First-principles data

Formula, Space group, Theory, Result, experiment
ZrCoPd2, "P3m1, No. 156", r²SCAN, density 9.99 g/cm³; energy above competing phases 95 meV/atom; cohesive energy 5.19 eV/atom; states at Fermi level 0.30 per eV per atom, -
Ni2Fe6O9(TeO3)2, "R32, No. 155", r2SCAN+U+rVV10, density 5.35 g/cm³; energy above competing phases 33 meV/atom, -
WCuSi, "Pbcm, No. 57", r²SCAN, density 11.49 g/cm³; energy above competing phases 61 meV/atom; cohesive energy 5.61 eV/atom; states at Fermi level 0.27 per eV per atom, -
Sc2CrMoN5, P21/c, r²SCAN, density 5.35 g/cm³; energy above competing phases 95 meV/atom; cohesive energy 5.80 eV/atom, -
Zr2MnCoSi2, P21/m, r²SCAN, density 6.30 g/cm³; energy above competing phases 10 meV/atom; cohesive energy 5.56 eV/atom; states at Fermi level 0.47 per eV per atom, -
Bi2TaO5, P-1, r2SCAN+rVV10, density 9.30 g/cm³; energy above competing phases 36 meV/atom; cohesive energy 5.57 eV/atom; states at Fermi level 0.02 per eV per atom, -
HfZr2O6, "Pbca, No. 61", r²SCAN, density 7.19 g/cm³; energy above competing phases 10 meV/atom; cohesive energy 7.62 eV/atom, -
SnSF2, "P3_121, No. 152", r2SCAN+rVV10, density 4.65 g/cm³; energy above competing phases 179 meV/atom; cohesive energy 3.80 eV/atom, -
NiPdCl4, "P2/m, No. 10", r2SCAN+U, density 3.82 g/cm³; energy above competing phases 44 meV/atom, -
Sc2SnGe, C2/m, r²SCAN, density 5.47 g/cm³; energy above competing phases 38 meV/atom; cohesive energy 4.56 eV/atom; states at Fermi level 0.45 per eV per atom, -
Re(NH3)2O(OH)2·2H2O, "P-1, No. 2", r2SCAN+rVV10, density 3.24 g/cm³; energy above competing phases 44 meV/atom; cohesive energy 3.84 eV/atom, -
NbMn3Al9, "P6_3/mmc, No. 194", r²SCAN, density 4.19 g/cm³; energy above competing phases 189 meV/atom; cohesive energy 3.87 eV/atom; states at Fermi level 0.39 per eV per atom, -
Mn3Si2O10, Pnnm, r2SCAN+U, density 4.88 g/cm³; energy above competing phases 81 meV/atom, -
Ga3Bi5, "P3m1, No. 156", r2SCAN+rVV10, density 7.99 g/cm³; energy above competing phases 13 meV/atom; cohesive energy 2.72 eV/atom; states at Fermi level 0.12 per eV per atom, -
NaBaInTeO6, "P-6c2, No. 188", r²SCAN, density 5.66 g/cm³; energy above competing phases 105 meV/atom; cohesive energy 4.34 eV/atom, -
Cd2AlAsS2, R3m, r2SCAN+rVV10, density 4.47 g/cm³; energy above competing phases 39 meV/atom; cohesive energy 3.31 eV/atom, -
Ga2Si2O7, "C2/m, No. 12", r²SCAN, density 4.47 g/cm³; energy above competing phases 60 meV/atom; cohesive energy 5.71 eV/atom, -
Ta2VO7, "Cc, No. 9", r2SCAN+U+rVV10, density 7.77 g/cm³; energy above competing phases 29 meV/atom, -
AlMo2N5, "P6_3/mmc, No. 194", r²SCAN, density 5.06 g/cm³; energy above competing phases 421 meV/atom; cohesive energy 5.17 eV/atom; states at Fermi level 0.42 per eV per atom, -
Li2MgAs2, "P6_3mc, No. 186", r2SCAN+rVV10, density 3.17 g/cm³; energy above competing phases 160 meV/atom; cohesive energy 2.83 eV/atom; states at Fermi level 0.15 per eV per atom, -
Na6Cd2O2(O2)3, P3m1, r2SCAN+rVV10, density 3.88 g/cm³; energy above competing phases 72 meV/atom; cohesive energy 3.20 eV/atom, -
ScV6O8, I-42m, r²SCAN, density 5.17 g/cm³; energy above competing phases 88 meV/atom; cohesive energy 6.17 eV/atom; states at Fermi level 0.62 per eV per atom, -
Mg2Al2O5, "P-1, No. 2", r²SCAN, density 3.60 g/cm³; cohesive energy 5.90 eV/atom, -
Zn2MnWS6, P-3, r2SCAN+rVV10, density 4.88 g/cm³; energy above competing phases 83 meV/atom; cohesive energy 4.19 eV/atom; states at Fermi level 0.14 per eV per atom, -
Rh2O3(II)-type Fe2O3, -, r²SCAN, density 5.47 g/cm³; energy above competing phases 66 meV/atom; cohesive energy 5.19 eV/atom, "Fe2O3 (R-3c): cohesive energy 4.9838 eV per atom (298.15 K, atomisation enthalpy at 298 K); Fe2O3 (hexagonal, R-3c): density 5.25 g/cm³ (298 K)"
Co6Be7Al3, P4/mmm, r²SCAN, density 5.46 g/cm³; energy above competing phases 53 meV/atom; cohesive energy 4.39 eV/atom; states at Fermi level 0.24 per eV per atom, -
MnPtO4, "Fdd2, No. 43", BEEF-vdW, density 8.37 g/cm³, -
Y2Ge, Pmma, r²SCAN, density 5.28 g/cm³; energy above competing phases 36 meV/atom; cohesive energy 4.83 eV/atom; states at Fermi level 0.57 per eV per atom, -
Si2Sb2Te, Cmc21, r2SCAN+rVV10, density 4.83 g/cm³; energy above competing phases 176 meV/atom; cohesive energy 3.42 eV/atom, -
Ru2P2S, Pnnm, r2SCAN+rVV10, density 6.23 g/cm³; energy above competing phases 276 meV/atom; cohesive energy 5.17 eV/atom; states at Fermi level 0.38 per eV per atom, -
RbAgFeF6, P-421m, r2SCAN+U, density 4.11 g/cm³; energy above competing phases 35 meV/atom, -
Mg2GaPN4, Pc, r2SCAN+rVV10, density 3.89 g/cm³; cohesive energy 4.74 eV/atom, -